First-principles data

Task: estimate the PBEsol result for PbAuF₅ (P-1).
Answer: shear modulus (Hill average) 7.70 GPa, Young's modulus (Hill average) 18.66 GPa, Poisson's ratio (Hill average) 0.212, longitudinal speed of sound in a polycrystal 1.912 km/s and transverse speed of sound in a polycrystal 1.157 km/s

Q: What does PBEsol give for Ba₂V₂O₅ (P4/mmm)?
A: The volume is 13.3 Å³ per atom.

Q: What does PBEsol give for Zr₄MnPd₃ (P4/mmm) (remark: doubtful)?
A: The shear modulus (Hill average) is 30.51 GPa, the Poisson's ratio (Hill average) is 0.407, the longitudinal speed of sound in a polycrystal is 4.685 km/s, the transverse speed of sound in a polycrystal is 1.856 km/s and the elastic Debye temperature is 242.0 K.

Task: estimate the r2SCAN result for Cs₄PtO₄ (C2/m) (ε_biax = +3% in the (001) plane).
Answer: density of states within about 0.2 eV of the Fermi level 1.317 states/eV per atom, energy relative to the unstrained cell 8.520 meV/atom and mean in-plane stress, positive in tension 1.769 GPa